Calculated properties

With rev-vdW-DF2, we obtain for the band of the wag of SiH2 bonded to two Si (2 modes per cell) at the reacting site before the step H* + H* → H2(g) (with both atoms from the first of two neighbouring top atoms that aren't dimerised (SiH-H and SiH-H); each site atom also has an outer H) on H-covered Si(001)-2×1 (2.4 nm² cell) (remark: not checked against measurements) a per-cell infrared absorption intensity for light polarized normal to the surface of 0.0 km/mol.
Calculations on the band of the wag of CH2 bonded to C and Si (one mode per cell) at the reacting site after the step O-H* + Si(nPr)Cl3 → O-Si(nPr)Cl2* + HCl on Q³ α-cristobalite SiO2(101) surface (4.9 SiOH nm⁻²) (1.6 nm² cell) with DFT (PBEsol) (remark: not checked against measurements; the product may have lower forms) yield a per-cell infrared absorption intensity for light polarized normal to the surface of 8.8 km/mol.